Calculated properties

Compound	Symmetry	Case	Theory	Formation energy with Fermi level in mid gap [eV]
BaMg2Bi2	P-3m1	Ba on Mg's site, in the growth that favours it most	r2SCAN+rVV10 with HSE06 band edges	1.50
AsS₃Sc	Pnma, no. 62	point defect As_S, 4c position, (x, y, z) = (0.3, 0.25, 0.21), growth chemical potentials minimizing the defect's E_form	r2SCAN+rVV10 with HSE06 band edges	1.14